compound & symmetry & system & theory & result \\
\hline
WMoS2Te2 & No. 6 & atomically thin sheet, 1 monolayer & PBE+D3(BJ) & mean nearest-neighbour distance 2.525 Å; thickness excluding van der Waals radii 3.849 Å; a 3.278 Å; unit-cell parameter b 5.922 Å \\
SiC & P63/mmc & - & PBE+D3(BJ) & mean density of states in a window of roughly ±0.2 eV centred on E_F 0.123 states/eV per atom \\